Computed values

compound  space group  system  theory  remark  orbital contribution to the transverse MR ratio (3-axis avg., B·λ = 100 T·nm) [%]  orbital contribution to the transverse MR ratio (3-axis avg., B·λ = 1000 T·nm) [%]  orbital LMR at B × MFP = 100 T nm (mean of three axes) [%]  orbital LMR at B × MFP = 1000 T nm (mean of three axes) [%]
CaGe  Cmcm  r2SCAN structure, axes c < a < b  LAK + Boltzmann transport with a constant mean free path  not checked against measurements  0.68  36  0.21  6.2
ScNiSn  P-62m  structure optimized with r2SCAN  r2SCAN + Boltzmann transport with a constant mean free path  not checked against measurements  1.5  53  0.64  22
Hf5GaSn3  P63/mcm  r2SCAN structure  HSE06 + Boltzmann transport with a constant mean free path  not checked against measurements  3.9  73  1.4  20
Zr4Al3  P6/mmm  structure optimized with r2SCAN  LAK + Boltzmann transport with a constant mean free path  not checked against measurements  1.9  59  0.53  13
Sc3TlC  Pm-3m  r2SCAN structure  r2SCAN + Boltzmann transport with a constant mean free path  not checked against measurements; its Fermi surface is small, so slight doping could change this greatly  6.8  220  1.7  12
La3Sn5  Cmcm  r2SCAN-optimized geometry with lattice parameters b < a < c  PBEsol + Boltzmann transport with a constant mean free path  not checked against measurements  5.2  93  3.0  42
Sr5Sn3  I4/mcm  structure optimized with r2SCAN  PBEsol + Boltzmann transport with a constant mean free path  not checked against measurements; the structure isn't fully relaxed  4.4  120  0.99  9.9
Hf3Ni2Si3  Cmcm  structure optimized with r2SCAN, axes chosen so that c > b > a  r2SCAN + Boltzmann transport with a constant mean free path  not checked against measurements  1.3  23  0.53  9.9
BaSn5  P6/mmm  structure optimized with r2SCAN  r2SCAN + Boltzmann transport with a constant mean free path  not checked against measurements  4.7  91  2.1  22
RuB2  Pmmn  r2SCAN-relaxed structure, a < c < b  r2SCAN + spin-orbit coupling + Boltzmann transport with a constant mean free path  not checked against measurements  0.56  24  0.12  4.1
Pd5GaAs  P4/mmm  structure optimized with r2SCAN  r2SCAN + spin-orbit coupling + Boltzmann transport with a constant mean free path  not checked against measurements  1.4  44  0.30  8.8
Pd5CdP  P4/mmm  structure optimized with r2SCAN  PBEsol + Boltzmann transport with a constant mean free path  not checked against measurements  1.4  41  0.63  15